Q: What does r²SCAN give for rubidium germanium iodide (RbGeI3) (Pm-3m) (on the lattice of CsGeI3)?
A: The hole mass (harmonic mean over directions) is 0.051 m_e.

Q: What does LAK give for scandium yttrium nitride (ScYN2) (P4/mmm) (remark: doubtful: it includes the strain energy of another functional's geometry)?
A: The formation energy is -1.89 eV/atom.

Task: estimate the WC result for a sheet of InSbSe2Te (remark: doubtful).
Answer: ionization energy 5.75 eV

Q: What does LDA give for NbNiSi (F-43m) (at 3 GPa)?
A: The density of states within about 0.2 eV of the Fermi level is 0.882 states/eV per atom and the mean Fermi velocity is 3.283 10⁵ m/s.

Q: What does LDA give for Pt8GeSi3 (P2/m) (-0.5% biaxial strain in the (001) plane) (remark: doubtful: it includes the strain energy of another functional's geometry)?
A: The energy relative to the unstrained cell is -0.430 meV/atom.

Task: estimate the LDA result for WMo intermetallic (Cmme) (-1.6% biaxial strain in the (001) plane) (remark: doubtful).
Answer: energy relative to the unstrained cell 13.26 meV/atom

Task: estimate the rev-vdW-DF2 result for cadmium tin zinc oxide (CdSn2ZnO4) (Imm2) (at 6 GPa).
Answer: volume 14.7 Å³/atom

Q: What does PBEsol+SOC give for hafnium titanium nitride (HfTiN2) (P-6m2) (on the lattice of HfZrN2) (remark: doubtful)?
A: The mean Fermi velocity is 3.590 10⁵ m/s.

Q: What does SevenNet-l3i5+D3(BJ) (machine-learned potential) give for BaCaTi2O6 (P4/mmm)?
A: The volume is 12.2 Å³/atom.

Task: estimate the GGA-PBEsol result for InGaSc2N4 (P3m1) (P3m1 order with 10% unlike pairs).
Answer: volume 13.7 Å³/atom

Task: estimate the GGA-PBEsol result for rhenium (Re) (Fm-3m).
Answer: calculated band gap 0.00 eV
As measured, Re (phase not stated) has a band gap of 0 eV (a metal, no gap).

Q: What does RPBE give for MgCdSnGeO6 (R3) (+1% uniaxial strain along [1-100])?
A: The calculated smallest direct gap is 1.697 eV.

Task: estimate the LDA result for Ba2CuMoSe6 (I4/m) (remark: doubtful: the average over energy may be far from the value at the Fermi level itself, and can even change the other way).
Answer: density of states within about 0.2 eV of the Fermi level 0.508 states/eV per atom

Q: What does r²SCAN give for WO2 (P21/c) (remark: doubtful: it includes the strain energy of another functional's geometry)?
A: The formation energy is -1.79 eV/atom.
Experiment gives it a formation enthalpy of -589.5 kJ/mol (monoclinic, 298 K).

Q: What does PET-OMat-S (machine-learned potential) give for cubic perovskite SrNbO3 (+1.5% biaxial strain in the (110) plane, other dimensions held)?
A: The energy relative to the unstrained cell is 6.916 meV/atom and the mean in-plane stress, positive in tension is 5.234 GPa.

Task: estimate the GGA-PBE result for samarium vanadium phosphide (SmV4P2) (P42/mnm).
Answer: formation energy -0.74 eV/atom

Q: What does SCAN give for AgCu2Al (R3m) (remark: doubtful: it includes the strain energy of another functional's geometry)?
A: The formation energy is -0.13 eV/atom.

Task: estimate the TPSS result for GeSi3C3Sn (Pm).
Answer: density of states within about 0.4 eV of the Fermi level 0.082 states/eV per atom

Q: What does LDA give for barium manganese tin oxide (BaMn2SnO6) (P4/mmm) (at 6 GPa)?
A: The net magnetic moment is 0.57 μB/atom.

Q: What does PBE+D3(BJ) give for tin niobium sulfide (SnNb2S6) (P-3m1)?
A: The elastic constant C33 is 48.83 GPa and the elastic constant C44 is 16.81 GPa.

Task: estimate the SevenNet-0 (machine-learned potential) result for Ta2O4S (C2/m).
Answer: volume 21.3 Å³/atom

Q: What does GGA-PBEsol give for cerium nickel silicide (Ce2NiSi3) (P-6m2) (-1.5% uniaxial strain along [11-20])?
A: The volume is 18.4 Å³/atom.

Task: estimate the r2SCAN+D3(BJ) result for yttrium monoiodide (YI) (P-3m1).
Answer: density of states within about 0.2 eV of the Fermi level 1.454 states/eV per atom, mean Fermi velocity 2.004 10⁵ m/s, shear modulus (Hill average) 7.68 GPa, Young's modulus (Hill average) 20.84 GPa, elastic constant C11 46.29 GPa and elastic constant C12 31.08 GPa

Q: What does GFN1-xTB (tight binding) give for Ge3Si (P3m1) (+2.4% biaxial strain in the (0001) plane) (remark: without LO-TO splitting)?
A: The highest zone-center phonon frequency is 306 cm-1.

Q: What does PBE+D3(BJ) give for Mo3SnS4Se4 (Pmm2) (-0.75% biaxial strain in the (010) plane)?
A: The volume is 19.7 Å³/atom.

Q: What does SevenNet-l3i5 (machine-learned potential) give for B2AlAs3 (Imm2)?
A: The shear modulus (Hill average) is 43.69 GPa, the Young's modulus (Hill average) is 109.9 GPa, the Poisson's ratio (Hill average) is 0.258, the Vickers hardness (empirical estimate) is 6.597 GPa, the longitudinal speed of sound in a polycrystal is 5.347 km/s and the transverse speed of sound in a polycrystal is 3.054 km/s.

Q: What does GGA-PBE give for barium strontium tantalum oxide (BaSrTa2O6) (P4/mmm) (+0.8% uniaxial strain along [100])?
A: The calculated band gap is 0.00 eV.

Task: estimate the PET-OMat-S (machine-learned potential) result for Fe2Ni4GeSi (P4/mmm) (-1% biaxial strain in the (001) plane).
Answer: volume 11.4 Å³/atom

Q: What does GGA-PBE give for CaCu5 intermetallic (P6/mmm)?
A: The formation energy is -0.13 eV/atom.

Q: What does r²SCAN give for CaHfSb2S2 (P4mm)?
A: The density is 6.271 g/cm³, the mean distance to the nearest neighbour is 2.692 Å, the lattice constant a is 4.025 Å, the lattice constant c is 8.601 Å and the mean distance from the Ca site to its 5 nearest neighbours is 2.880 Å.

Q: What does GGA-PBE give for FeMnLiNi (Pmmm)?
A: The density is 6.017 g/cm³, the mean distance to the nearest neighbour is 2.500 Å, the lattice constant a is 3.036 Å, the lattice constant b is 3.974 Å, the lattice constant c is 4.035 Å and the mean distance from the Li site to its 12 nearest neighbours is 2.619 Å.

Task: estimate the GGA-PBE result for vanadium dioxide(B) (C2/m) (+1.6% biaxial strain in the (001) plane, other dimensions held) (remark: doubtful).
Answer: energy relative to the unstrained cell 7.890 meV/atom